DFT results

We ran SCAN on Ru5CoNi2 (I4/mmm) and found that its net spin moment is 0.3 μ_B/atom.
We ran EAM (force field) on TaPtNi2 (P4/mmm) (remark: without LO-TO splitting) and found that its highest phonon wavenumber at q = 0 (without LO–TO splitting) is 256 1/cm.